According to TASK on r²SCAN geometries, Si3Ge (P-4m2) with V on 6.25% of the Ge sites (7.5×10²⁰ cm⁻³) (ordered alloy, periodic array of neutral dopants, at the undoped r2SCAN lattice, no spin-orbit coupling) (remark: not checked against measurements; the valence band edge is ill-defined) has a mean energy of the minority-spin V d level in the conduction band above the valence band edge of 1.76 eV, a minority-spin V d resonant band minimum in the conduction band relative to the VBM of 0.74 eV, an E_top of the minority-spin V d conduction-band level − E_VBM of 2.81 eV, an occupancy of the minority-spin V d resonance in the conduction band of 0.0 % and a share on V of the minority-spin V d level in the conduction band of 42 %.